First-principles data

With r2SCAN+rVV10, we obtain for glassy 85.2In2O3-14.8SiO2 (mol%) (remark: a learned potential made the glass) a harmonic heat capacity (100 K) of 0.170 J/(g K), a harmonic heat capacity (150 K) of 0.244 J/(g K), a harmonic heat capacity (200 K) of 0.301 J/(g K), a harmonic heat capacity (250 K) of 0.342 J/(g K), a harmonic heat capacity (300 K) of 0.372 J/(g K) and a harmonic heat capacity (400 K) of 0.410 J/(g K).
Calculations on glassy Ge5Se63Te32 with r2SCAN+rVV10 (remark: a learned potential made the glass) yield a harmonic heat capacity (100 K) of 0.203 J/(g K), a harmonic heat capacity (150 K) of 0.231 J/(g K), a harmonic heat capacity (200 K) of 0.244 J/(g K), a harmonic heat capacity (250 K) of 0.251 J/(g K), a harmonic heat capacity (300 K) of 0.255 J/(g K) and a harmonic heat capacity (400 K) of 0.259 J/(g K).